DFT results

Task: estimate the rev-vdW-DF2 result for Al(CH3)2 adsorbed on W(110) (remark: some starts fell apart, so it may be short-lived).
Answer: minimum adsorbate–surface Al–W distance 2.67 Å, minimum adsorbate–surface C–W distance 2.52 Å, length of the longest Al-C bond within the adsorbed species 2.06 Å and C-H bond length of the adsorbed species 1.10 Å